The reaction Si-O + HBr → Si-Br + H-O of one molecule with one Si-O bond in HfSiO4 in the amorphous state (reacting bond Si–O, d = 1.61 Å, one site picked for a low TS, attacked Si: 4 O neighbours, leaving O: 1 Si, 1 Hf neighbours at 109° to the bond, initial state with the molecule next to it) was studied in r²SCAN+rVV10 (remark: a learned potential made the glass; other bonds change too; the molecule is no longer intact at the start), where its Si–O distance (attacked atom to leaving atom) equals 1.67 Å, its r(Si_attacked–Br_molecule) equals 3.55 Å, its interatomic distance between the reacting molecule's Br and the migrating H equals 1.88 Å and its internuclear distance r from the migrating H to the leaving-group O equals 1.02 Å.

The reaction Si-O + HCl → Si-Cl + H-O of one molecule with one Si-O bond in MgSiO3 in the amorphous state (at one 1.62 Å bond picked for a low product, with the attacked Si bonded to 4 O, and the leaving O to 1 Si and 2 Mg at angles of 93° and 145° to the bond, in the product) was studied in r²SCAN+rVV10 (remark: a learned potential made the glass; other bonds change too; the molecule splits at another bond first), where its Si–O distance (attacked atom to leaving atom) equals 3.12 Å, its r(Si_attacked–Cl_molecule) equals 2.07 Å, its interatomic distance between the reacting molecule's Cl and the migrating H equals 3.19 Å and its internuclear distance r from the migrating H to the leaving-group O equals 0.97 Å.

Within r²SCAN+rVV10, the reaction Si-O + HCl → Si-Cl + H-O of one molecule with one Si-O bond in amorphous SiOₓ with x = 1.75 (modelled as Si40O70) (at one 1.65 Å bond picked for a low transition state, with the attacked Si bonded to 3 O and 1 Si, and the leaving O to 2 Si at an angle of 146° to the bond, at the transition state) (remark: the glass is a bond-switching model) is found to have a Si–O distance (attacked atom to leaving atom) of 1.93 Å, a r(Si_attacked–Cl_molecule) of 2.61 Å, an interatomic distance between the reacting molecule's Cl and the migrating H of 1.73 Å and an internuclear distance r from the migrating H to the leaving-group O of 1.07 Å.

The reaction Si-O + HCl → Si-Cl + H-O of one molecule with one Si-O bond in Si4O5N2 in the amorphous state (product of attack on Si bonded to 2 O and 2 N at one representative 1.61 Å bond, displacing O bonded to 2 Si at 167° to that bond) was studied in r²SCAN+rVV10 (remark: a learned potential made the glass), where its Si–O distance (attacked atom to leaving atom) equals 2.45 Å, its r(Si_attacked–Cl_molecule) equals 2.03 Å, its interatomic distance between the reacting molecule's Cl and the migrating H equals 4.06 Å and its internuclear distance r from the migrating H to the leaving-group O equals 0.97 Å.

The reaction Si-O + CH3OH → Si-OCH3 + H-O of one molecule with one Si-O bond in B/P co-doped amorphous silica (3 B and 2 P per 14 Si, Si28B6P4O75 supercell) (at one typical 1.61 Å bond of the attacked SiO4 unit, leaving O shared by 2 Si with a bond angle of 137°, molecule adjacent prior to reaction) was studied in r²SCAN+rVV10 (remark: the glass is a bond-switching model), where its Si–O distance (attacked atom to leaving atom) equals 1.62 Å, its r(Si_attacked–O_molecule) equals 4.58 Å, its interatomic distance between the reacting molecule's O and the migrating H equals 0.97 Å and its internuclear distance r from the migrating H to the leaving-group O equals 3.17 Å.